| Compound | Symmetry | System | Theory | Result |
|---|---|---|---|---|
| Ca2CuZn4Si3 | C222 | Sb substituting for Si (4-fold site), 1 in 9 | PET-OMat-S (machine-learned potential) | energy of substitution -0.13 eV |
| ScPtNiSn | F-43m | Mn substituting for Sc, 1 in 8 | DFT (PBEsol) | a-axis lattice constant 6.359 Å; average distance from the impurity site to the 8 nearest atoms 2.558 Å; ΔV_atom/V_atom -0.651 % |